1. gaseous IrCl2Br⁺, quartet, cation of: bromodichloroiridium: ωB97X-D3(BJ) (remark: a ground state's spin is unsure) Ir–Cl distance (center to ligand) 2.146 Å, distance between the iridium and bromine atoms 2.236 Å, bond angle ∠(Br–Ir–Cl) 105 degrees, θ_Cl-Ir-Cl 149 degrees